Simulation summary

[r²SCAN] ZrPt2Zn (space group Pmmn): C44 = 41.3 GPa, C55 = 39.7 GPa, C66 = 48.3 GPa
[r²SCAN+rVV10] AgHg2InSe4 (space group No. 121): C11 = 58.1 GPa, C12 = 46.2 GPa, C13 = 47.5 GPa, C33 = 61.5 GPa, C44 = 18.8 GPa, C66 = 19.3 GPa
[r²SCAN+rVV10] Na2TeBr6 (space group R-3): C11 = 29.9 GPa, C12 = 9.7 GPa, C13 = 7.5 GPa, C33 = 18.8 GPa, C44 = 6.3 GPa, C14 = 0.0 GPa
[r²SCAN] Ti2Al6Si (space group No. 12): C46 = 9.2 GPa